Calculated properties

According to SOGGA11, Mo3P2 [P4/mbm, #127] has a near-Fermi-level density of states (DOS, window half-width ≈ 0.2 eV) of 0.790 states/eV per atom.